Computed values

Within r2SCAN, a Ga dangling bond (backed by two As and one O) with Mg in place of the Ga near the interface of Al2O3 on Ga-terminated GaAs(001) (0.7 Å into GaAs from interface 1 (cation-terminated top (001) face of GaAs, in contact with Al$_2$O$_3$)) (remark: one site in one model; shallow levels aren't counted; the defect moves or rebonds away from this site) is found to have a stable charge across the gap of GaAs of 0.00 e.